orthorhombic perovskite-structured CaSnO$_3$(001) covered by Bi(0001); r²SCAN+rVV10; interface spacing: 2.36 Å
thortveitite-structured Y$_2$Si$_2$O$_7$(111) covered by Ag(001); r²SCAN+rVV10; interface spacing: 2.25 Å
Ag(111) on TiO2-ended BaTiO3(001) (cubic perovskite structure); r²SCAN+rVV10; interface spacing: 2.53 Å
fluorite-structured PbF$_2$(111) covered by Pt$_3$Sn(111); r²SCAN+rVV10; interface spacing: 2.36 Å
TiN(001) on AlPO4(10−12) (berlinite structure); r²SCAN+rVV10; interface spacing: 2.18 Å
Cu(111) on LaScO3(100) (orthorhombic perovskite structure); r²SCAN+rVV10; interface spacing: 1.80 Å
rhombohedral trifluoride-structured AlF$_3$(01$\bar{1}$2) covered by Ag(001); r²SCAN+rVV10; interface spacing: 2.12 Å
fluorite-structured CaF$_2$(110) covered by Sb(0001); r²SCAN+rVV10; interface spacing: 3.18 Å
Zn(0001) on HfO2(001) (tetragonal zirconia structure); r²SCAN+rVV10; interface spacing: 2.56 Å
HfO$_2$(001) (baddeleyite type) covered by Ru(0001); r²SCAN+rVV10; interface spacing: 1.76 Å
rock salt-structured HfC(110) covered by Al(001); r²SCAN+rVV10; interface spacing: 2.20 Å
spinel-structured ZnGa$_2$O$_4$(001) covered by Pd(001); r²SCAN+rVV10; interface spacing: 1.54 Å